DFT results

Q: What does BEEF-vdW give for an In2 Sc1 Y2(100) slab (space group P4/mbm) (3.9 Å thick film) (remark: doubtful: it includes the strain energy of another functional's geometry)?
A: The γ_surf is 1.27 J/m2.